{"compound": "orthorhombic intermetallic Ta₄Mo₃Ir", "space_group": "Pmmm", "method": "DFT (r2SCAN)", "DOS near EF (about ±0.4 eV) [states/eV per atom]": 0.509}
{"compound": "tetragonal AgAu₂Mg₂Sc₂Zn", "space_group": "P-4m2", "system": "neutral Ag-on-Au antisite (Ag_Au) (site 2 of 2), 32-atom cell", "method": "hybrid DFT (HSE06)", "DOS near EF (about ±0.4 eV) [states/eV per atom]": 0.437}
{"compound": "GaBiSe2Te", "space_group": "P3m1", "method": "DFT (LDA)", "DOS near EF (about ±0.4 eV) [states/eV per atom]": 0.140}
{"compound": "La2IrPt3Si4", "space_group": "P-4m2", "system": "Pd substituting for Pt (4-fold site), 1 in 12", "method": "hybrid DFT (HSE06)", "DOS near EF (about ±0.4 eV) [states/eV per atom]": 0.379}
{"compound": "triclinic intermetallic Ag₄Al₃", "space_group": "P1", "system": "neutral vacancy on the Ag sublattice (V_Ag) (site 3 of 4), 28-atom cell", "method": "DFT-PBEsol", "DOS near EF (about ±0.4 eV) [states/eV per atom]": 0.307}
{"compound": "monoclinic silver indium tin antimonide Ag₁₀In₃SnSb₂", "space_group": "Pm", "system": "neutral O interstitial (Oᵢ), 32-atom cell", "method": "DFT-PBEsol", "DOS near EF (about ±0.4 eV) [states/eV per atom]": 0.305}
{"compound": "MgScTiS4", "space_group": "Imma", "system": "neutral Sc-on-Mg antisite, 28-atom cell", "method": "BEEF-vdW", "DOS near EF (about ±0.4 eV) [states/eV per atom]": 0.418, "near-EF spin polarization [%]": 79.46, "total magnetic moment per cell [μB]": 4.966, "highest spin moment of any atom [μB]": 0.955}
{"compound": "tetragonal chromium platinum antimonide CrPt₆Sb", "space_group": "P4/mmm", "system": "neutral vacancy on the Pt sublattice (V_Pt) (next to 2 Cr, 8 Pt and 2 Sb), 32-atom cell", "method": "DFT-PBEsol", "DOS near EF (about ±0.4 eV) [states/eV per atom]": 0.911, "near-EF spin polarization [%]": 48.68, "total magnetic moment per cell [μB]": 13.34, "highest spin moment of any atom [μB]": 2.958}
{"compound": "La2RhGe", "space_group": "Amm2", "method": "DFT-PBEsol", "DOS near EF (about ±0.4 eV) [states/eV per atom]": 0.825}
{"compound": "Nb2MoVS8", "space_group": "Pmm2", "system": "neutral Mo-on-Nb antisite (site 1 of 2), 24-atom cell", "method": "OFR2", "DOS near EF (about ±0.4 eV) [states/eV per atom]": 0.329, "near-EF spin polarization [%]": -22.50, "total magnetic moment per cell [μB]": 3.723, "highest spin moment of any atom [μB]": 1.143}
{"compound": "tetragonal iron cobalt palladium phosphide FeCoPd₂P₂", "space_group": "P-4m2", "method": "r2SCAN+SOC", "DOS near EF (about ±0.4 eV) [states/eV per atom]": 0.544}
{"compound": "trigonal intermetallic NiCu₅Al₄", "space_group": "P3m1", "method": "r2SCAN-L", "DOS near EF (about ±0.4 eV) [states/eV per atom]": 0.490}
{"compound": "tetragonal intermetallic TiVAl₂", "space_group": "P4/mmm", "system": "Nb-for-Ti substitution (Nb_Ti), 1 in 9", "method": "DFT-PBEsol", "DOS near EF (about ±0.4 eV) [states/eV per atom]": 0.755}
{"compound": "trigonal ordered HfSe₁.₈Te₀.₂", "space_group": "P3m1", "system": "Sb-for-Se substitution (Sb_Se) (site 1 of 9), 1 in 27", "method": "r2SCAN+D3(BJ)", "DOS near EF (about ±0.4 eV) [states/eV per atom]": 0.174}
{"compound": "orthorhombic copper platinum antimonide CuPtSb", "space_group": "Cmce", "method": "hybrid DFT (HSE06)", "DOS near EF (about ±0.4 eV) [states/eV per atom]": 0.301}
{"compound": "orthorhombic intermetallic Pd₂PtNi₅", "space_group": "Cmmm", "method": "DFT-PBEsol", "DOS near EF (about ±0.4 eV) [states/eV per atom]": 1.520, "near-EF spin polarization [%]": -53.81, "highest spin moment of any atom [μB]": 0.740, "formation energy referenced to the Cmmm phases of Pt₃Ni₅ and Pd₃Ni₅ [meV/atom]": 3.615}